DFT results

interstitial H near the interface of HfO2 on Ga-terminated GaAs(001), 2.5 Å into the GaAs from interface 2, the lower cation-terminated (001) face of GaAs against HfO2, bonded to 1 As at charge +1, bonded to 1 Ga at charge -1 by HSE (remark: one site in one model) -> total spin magnetisation in charge state 0 1 μ_B, d(H–Ga), shortest bond of the H atom, q = 0 1.669 angstrom, atomic charge of H in the intrinsic atomic orbital basis, charge state 0 -0.08 e, max. Hirshfeld spin per atom (As, q = 0) 0.44 μ_B
amorphous indium-gallium oxide (3:1 In:Ga), Ga atom (bonded to 4 O; 3.10 Å from the defect) at interstitial H (charge +1; as a hydroxyl; nearest metals In at 2.7 Å, In at 2.7 Å, In at 2.8 Å, Ga at 3.1 Å and In at 3.5 Å) by HSE06 on r2SCAN geometries (remark: such values missed their lab check; a learned potential made the glass) -> ⁷¹Ga quadrupole coupling constant (C_Q) -9.7 MHz
pristine Al(111) after an uptake of 4.8 O atoms nm⁻², recoil ejection of O from the surface, PKA: O with 3 O–Al bonds to the surface, depth from topmost atom: 0.01 Å, E_PKA = 9.763 eV, direction: outward normal, cell: 0.83 nm², temperature: 0 K, one trajectory by r2SCAN molecular dynamics -> out-of-plane kinetic energy of the oxygen atom at 5.07 fs 8.51 eV, out-of-plane kinetic energy of the oxygen atom at 10.79 fs 5.87 eV, out-of-plane kinetic energy of the oxygen atom at 16.62 fs 3.81 eV, out-of-plane kinetic energy of the oxygen atom at 25.4 fs 2.48 eV, out-of-plane kinetic energy of the oxygen atom at 36 fs 1.76 eV, out-of-plane kinetic energy of the oxygen atom at 46.19 fs 1.37 eV
CdTe, Nb_Cd center by DD-RSH-CAM (remark: spin-orbit coupling matters here, and is left out; less sure for a partly filled d or f shell) -> (1+/0) charge transition level above the VBM 1.67 eV, donor ionization energy (1+/0) 0.29 eV
amorphous indium-zinc oxide (1:5 In:Zn), In atom (bonded to 5 O; 3.11 Å from the defect) at an O vacancy (charge +2; the missing O was bonded to 1 In and 3 Zn; nearest metals Zn at 2.4 Å, Zn at 2.5 Å, Zn at 2.7 Å, Zn at 3.1 Å and In at 3.1 Å) by LAK on r2SCAN geometries (remark: such values missed their lab check, which had only other elements; a learned potential made the glass; includes a lasting rearrangement of the glass) -> ¹¹⁵In quadrupolar coupling constant C_Q 445 MHz
α-Al2O3 (space group R-3c), Cd on Al's site, charge 0, spin 1/2, about C1 symmetry by r2SCAN on HSE06 geometries -> summed spin population Σρ(Al) -0.01 electrons, summed spin population Σρ(Cd) 0.13 electrons, summed spin population Σρ(O) 0.88 electrons
zinc-blende ZnS, Zn-site vanadium by HSE (remark: less sure for a partly filled d or f shell; the host's gap may be too narrow; this method missed its lab check) -> (1+/0) charge transition level above the VBM 1.79 eV, donor ionization energy (1+/0) 1.59 eV
additional beryllium atom in the amorphous Pd₈₀Si₂₀ matrix, starting positions at the largest voids, after relaxation, mean over sites by RPBE on r2SCAN geometries (remark: not checked against measurements; a learned potential made the glass) -> E_sol vs. bulk Be -0.71 eV, E_sol at the TS of the minimum-barrier hop (vs. bulk Be) -0.13 eV
TiC (space group Fm-3m, cubic), vacancy-mediated migration of Rh, Ti-site substitutional–vacancy pair, vacancy also on the Ti site by PBEsol on r2SCAN geometries (remark: not checked against measurements; an upper bound; a lower path may be missing; activation energies built on it missed their lab check) -> activation energy for migration in three dimensions 5.54 eV, peak energy of the highest impurity–vacancy exchange step, measured from the most strongly bound impurity–vacancy pair 4.70 eV
AlN, B_Al-Ca_Al complex, charge 0, spin 1/2, about Cs symmetry, nucleus: Al with 4 N at 1.87 to 1.92 Å, 1.92 Å from the atom with the most spin by PBEsol on HSE06 geometries -> aluminum-27 nuclear quadrupole coupling eQV_zz/h 4.56 MHz, site spin magnetisation (Voronoi-cell integration) 0.003 electrons
TiSi₂ (space group Cmcm, orthorhombic), vacancy-mediated migration of Ga, substituting for Si, with an Si vacancy partner, cell setting a < c < b by RPBE on r2SCAN geometries (remark: not checked against measurements) -> E_b(solute–vacancy), with E_b > 0 for attraction -0.06 eV
amorphous gallium-zinc oxide (1:5 Ga:Zn), O atom (bonded to 1 Ga and 2 Zn; 2.80 Å from the defect) at an O vacancy holding two H (charge 0; as two H on metals; the missing O was bonded to 1 Ga and 3 Zn; nearest metals Ga at 1.8 Å, Zn at 2.0 Å, Zn at 2.7 Å, Zn at 2.8 Å and Zn at 3.1 Å) by r²SCAN (remark: not checked against measurements; a learned potential made the glass; with the core hole its sign may differ) -> initial-state O 1s binding energy relative to the average for oxygen in the defect-free film -0.10 eV, initial-state contribution to the O 1s binding energy shift, referenced to the same atom with no defect present 0.10 eV
GaN(0001) with 5.7 × 10¹⁴ HCl/cm² adsorbed on an initial termination of 75% Ga–OH and 25% Ga–H₂O, removal of one surface atom as GaCl3(g), surface unit cell of 1.05 nm² by HSE06//r2SCAN+rVV10 (remark: not checked against measurements; a rebuilt layer, which a real surface needn't reach; an upper bound; the polar slab has an unscreened field; the starting surface has a lower form) -> lowest-energy removal cost among the sites examined, any ligands taken off the surface 2.77 eV
HF attack on the Si–H bond of Si(OH)₃-H in aqueous solution, with H₃O⁺ present, extra explicit H2O: 3, etchant: 1 mol/L, preassociated, mechanism: associative by r2SCAN-D4/SMD//B3LYP-D4 (remark: this method missed its lab check; the change with temperature is unreliable) -> base-10 logarithm of the per-bond Eyring rate in s⁻¹ at 80 °C and a pre-associated etchant concentration of 1 mol L⁻¹ 2.4
Al(CH₃)₃ adsorbed on the mixed aluminum/cobalt-terminated (110) face of CoAl already covered with 6.6 CO species per square nanometer, 0.91 nm² surface supercell by rev-vdW-DF2 (remark: an adsorbed state may be short-lived) -> adsorbate net charge from Bader charge analysis 0.19 e, ΔΦ_ads -0.43 eV, highest-frequency harmonic mode of the adsorbate 3056 1/cm
Ru(CH₂CHCHCH₂)(CO)₃* → Ru(CO)₃* + CH₂CHCHCH₂* on Ru(0001) precovered with 10.1 H atoms/nm², 1.59 nm² surface supercell by rev-vdW-DF2 (remark: this method missed its lab check on clean surfaces' barriers; the barrier may be too high, as the path starts above the reactants' lowest state; the search may have missed a lower arrangement of the layer; no saddle was found on the path) -> E_max of the proposed path vs. gas-phase reactant -2.59 eV, change in energy of the proposed path's highest point on going from the clean to the covered surface, both measured from the gas 1.32 eV
Si(OH)₃-OSi(OH)₃ cluster (model for SiO₂) at the second transition state of aqueous Si-O bond cleavage by acid hydrolysis with H₃O⁺, 6 further explicit waters, etchant at 1 mol/L, associative path; at this point: Si-O breaks and 2 H transfers by ωB97M-V/SMD//B3LYP-D4 -> Si-O WBO (bond to leaving group) 0.34, IAO partial charge of the central Si 1.89 e, intrinsic atomic orbital (IAO) charge of the departing oxygen -0.87 e
reaction AlH(hfac)* → Al(hfac)* + H* on Al/Cu-terminated θ-CuAl2(101), hfac: hexafluoroacetylacetonate by harmonic transition-state theory on RPBE//rev-vdW-DF2 -> log10 of the forward rate constant in s⁻¹ at 200 °C 7.5, log10 of the forward rate constant in s⁻¹ at 300 °C 8.5, log10 of the forward rate constant in s⁻¹ at 400 °C 9.3, log10 of the backward rate constant in site⁻¹ s⁻¹ at 300 °C and unit coverages 7.9
a-SiO₂ with one OH per six Si and one extra Ge atom, charge +2, Fermi level at the gap centre, ⟨lowest-energy site⟩ averaged over the simulation cells by r²SCAN (remark: not checked against measurements; the glass is a bond-switching model) -> E_sol vs. bulk Ge 3.11 eV, formation energy with μ_Ge set to the energy of an isolated Ge atom -0.77 eV
Bi (space group R-3m, rhombohedral), cleavage along the (10-11) plane, A7 crystal structure, cut where the interlayer distance is 2.01 Å by RPBE on rescaled r2SCAN geometries (remark: not checked against measurements) -> ideal work of separation W_sep to create two unrelaxed surfaces 0.902 J m-2, rigid-block cohesive strength estimated at the separation of maximum traction in r2SCAN 5.28 GPa
α-cristobalite SiO₂(101) slab terminated by 4.9 single Si–OH groups per nm² of surface, etch step (*NH)SiF2(CH3) + HF(g) → *NH2 + SiF3(CH3)(g) (HF breaking the last Si-N back bond), 1.63 nm² supercell by RPBE//r2SCAN+rVV10 (remark: not checked against measurements) -> ΔE_ads prior to reaction (< 0 when bound) -0.22 eV, energy of the separated products relative to the separated reactants -0.85 eV, rxn energy (sep. reactants → sep. products, best site found) -0.89 eV, reaction energy ΔE_r (free reactants to adsorbed products, desorption excluded) -0.79 eV, energy required to desorb the volatile reaction product -0.06 eV
SiH₂Cl₂* → SiHCl₂* + H* on Cl-precovered Co/Si-terminated CoSi(100) (8.5 Cl/nm²), 1.17 nm² surface supercell by r2SCAN+rVV10//rev-vdW-DF2 (remark: the same calculation in rev-vdW-DF2 missed its lab check on clean surfaces' barriers; the surface itself rearranges; the energy of spin polarization is rev-vdW-DF2's; getting through the layer probably has a higher barrier; the slab's lower magnetic state isn't used) -> reverse barrier referenced to the products adsorbed separately 0.02 eV
3C-SiC (space group F-43m, cubic), Mn_Si center, net spin moment: 2 μB for charge +1, 3 μB for charge 0 by HSE06 + one-dimensional multiphonon theory (remark: the carrier changes its orbital on the way; from an extrapolated curve; other routes probably dominate; such values missed their lab check badly, and real capture can be far faster) -> σ_n (direct multiphonon, 300 K, q = +1) 1.7e-16 cm², σ_n (direct multiphonon, 150 K, q = +1) 2.3e-16 cm², σ_n (direct multiphonon, 450 K, q = +1) 2e-16 cm², electron trapping coefficient at room temperature via direct multiphonon emission, trap charge state +1 prior to capture 3.6e-09 cm³/s, thermal activation energy of σ_n near 300 K, electron capture at q = +1 0.00 eV
MgO(100) clean surface, reaction H2S → SH* + H* (dissociative adsorption), surface cell area 1.41 nm² by r2SCAN+rVV10 (remark: not checked against measurements) -> adsorption energy of the reactant before it reacts (negative values mean binding) -0.39 eV, energy of the product relative to the separated reactants -0.65 eV